[harmonic transition-state theory on RPBE//rev-vdW-DF2] Mo(NH2)Cl3(ad) → Mo(NH)Cl3(ad) + H(ad) on β-Mo2N(001) (Mo/N-terminated): log10 of the forward rate constant in s⁻¹ (200 °C) = 0.6, log10 of the forward rate constant in s⁻¹ (300 °C) = 2.8, log10 of the forward rate constant in s⁻¹ (400 °C) = 4.4
[harmonic transition-state theory on rev-vdW-DF2] CH3CH2CH2C* → CH3CH2CHC* + H* on Al/Ni-terminated NiAl(110) (remark: this method missed its lab check on barriers): log10 of the forward rate constant in s⁻¹ (200 °C) = 6.6, log10 of the forward rate constant in s⁻¹ (300 °C) = 7.8, log10 of the forward rate constant in s⁻¹ (400 °C) = 8.6, log10 of the backward rate constant in s⁻¹ (300 °C, per site at unit coverages) = 7.6
[harmonic transition-state theory on rev-vdW-DF2] RhCl(CO)* → RhCl* + CO* on Rh(111) precovered with 4.0 I atoms/nm², supercell area of 1.01 nm² (remark: this method missed its lab check on clean surfaces' barriers; the barrier may be too high, as the path starts above the reactants' lowest state; the saddle has no imaginary mode on a rigid slab): log10 of the forward rate constant in s⁻¹ (200 °C) = 5.7, log10 of the forward rate constant in s⁻¹ (300 °C) = 6.9, log10 of the forward rate constant in s⁻¹ (400 °C) = 7.7, log10 of the backward rate constant in s⁻¹ (300 °C, per site at unit coverages) = 8.1
[harmonic transition-state theory on r2SCAN+rVV10//rev-vdW-DF2] the reaction SiH2I* → SiHI* + H* on Si-terminated TaSi2(10-12) (remark: the same calculation in rev-vdW-DF2 missed its lab check on barriers): log10 of the forward rate constant in s⁻¹ (200 °C) = 10.8, log10 of the forward rate constant in s⁻¹ (300 °C) = 11.3, log10 of the forward rate constant in s⁻¹ (400 °C) = 11.6, log10 of the backward rate constant in s⁻¹ (300 °C, per site at unit coverages) = 7.5
[harmonic transition-state theory on r2SCAN+rVV10//rev-vdW-DF2] the reaction Al(acac)(CH3)* → Al(CH3)* + acac* on Al/Co-terminated CoAl(110), acac: acetylacetonate (remark: the same calculation in rev-vdW-DF2 missed its lab check on barriers; the program warned about an electronic state; the saddle has no imaginary mode on a rigid slab; DFT didn't follow the whole path; the slab's lower magnetic state isn't used): log10 of the forward rate constant in s⁻¹ (200 °C) = 4.6, log10 of the forward rate constant in s⁻¹ (300 °C) = 6.2, log10 of the forward rate constant in s⁻¹ (400 °C) = 7.3
[harmonic transition-state theory on r2SCAN+rVV10//rev-vdW-DF2] reaction Ru(dmbd)(CO)3* + O* → Ru(CH3C(CH2)C(CH2)CH2)(CO)3* + OH* on Ru(10-15), dmbd: 2,3-dimethylbutadiene (remark: the same calculation in rev-vdW-DF2 missed its lab check on barriers; the barrier may be too low, as DFT didn't follow the whole path; a much lower path may exist): log10 of the forward rate constant in s⁻¹ (200 °C, per site at unit coverages) = -10.8, log10 of the forward rate constant in s⁻¹ (300 °C, per site at unit coverages) = -6.7, log10 of the forward rate constant in s⁻¹ (400 °C, per site at unit coverages) = -3.8, log10 of the backward rate constant in s⁻¹ (300 °C, per site at unit coverages) = -14.4
[harmonic transition-state theory on r2SCAN+rVV10//rev-vdW-DF2] decomposition of adsorbed cyclo[CH2CH2CH2CH2CH2] to adsorbed cyclo[CH2CH2CH2CH2CH] and adsorbed H on Si-terminated RhSi(011) (MnP structure type, cell axes b < a < c) (remark: the same calculation in rev-vdW-DF2 missed its lab check on barriers): log10 of the forward rate constant in s⁻¹ (200 °C) = 2.6, log10 of the forward rate constant in s⁻¹ (300 °C) = 4.3, log10 of the forward rate constant in s⁻¹ (400 °C) = 5.5, log10 of the backward rate constant in s⁻¹ (300 °C, per site at unit coverages) = 0.7, log10 of the reaction probability per collision from the gas (300 °C) = -7.1
[harmonic transition-state theory on RPBE//rev-vdW-DF2] dissociation of adsorbed AlH2 into adsorbed AlH and an adsorbed H atom on Al-terminated γ-TiAl(110) (remark: no saddle was found on the path): log10 of the forward rate constant in s⁻¹ (200 °C) = 12.3, log10 of the forward rate constant in s⁻¹ (300 °C) = 12.6, log10 of the forward rate constant in s⁻¹ (400 °C) = 12.8, log10 of the backward rate constant in s⁻¹ (300 °C, per site at unit coverages) = 8.3
[harmonic transition-state theory on rev-vdW-DF2] I atom transfer from adsorbed Al(C2H5)I to the Al-terminated Al3Ti(110) surface, leaving Al(C2H5)* (remark: this method missed its lab check on barriers): log10 of the forward rate constant in s⁻¹ (200 °C) = 11.8, log10 of the forward rate constant in s⁻¹ (300 °C) = 11.9, log10 of the forward rate constant in s⁻¹ (400 °C) = 12.0, log10 of the backward rate constant in s⁻¹ (300 °C, per site at unit coverages) = 12.6
[harmonic transition-state theory on rev-vdW-DF2] the reaction Ir(hfac)(CO)2* + O* → Ir(CO)2* + CF3C(O)2CHC(CF3)O* on Ir(211), hfac: hexafluoroacetylacetonate (remark: this method missed its lab check on barriers; the path may rise further; only an estimate, as no saddle converged): log10 of the forward rate constant in s⁻¹ (200 °C, per site at unit coverages) = -5.3, log10 of the forward rate constant in s⁻¹ (300 °C, per site at unit coverages) = -1.9, log10 of the forward rate constant in s⁻¹ (400 °C, per site at unit coverages) = 0.5, log10 of the backward rate constant in s⁻¹ (300 °C, per site at unit coverages) = 1.1
[harmonic transition-state theory on rev-vdW-DF2] CH2OH* → CHOH* + H* on Mo(110) (remark: this method missed its lab check on barriers): log10 of the forward rate constant in s⁻¹ (200 °C) = 7.4, log10 of the forward rate constant in s⁻¹ (300 °C) = 8.4, log10 of the forward rate constant in s⁻¹ (400 °C) = 9.1, log10 of the backward rate constant in s⁻¹ (300 °C, per site at unit coverages) = 5.6
[harmonic transition-state theory on RPBE//rev-vdW-DF2] SiHCl2* → SiCl2* + H* on the Si/Ti-terminated C54-TiSi2(131) surface (lattice parameters a < b < c) (remark: the barrier may be too low, as DFT didn't follow the whole path): log10 of the forward rate constant in s⁻¹ (200 °C) = 7.9, log10 of the forward rate constant in s⁻¹ (300 °C) = 8.9, log10 of the forward rate constant in s⁻¹ (400 °C) = 9.6, log10 of the backward rate constant in s⁻¹ (300 °C, per site at unit coverages) = 5.8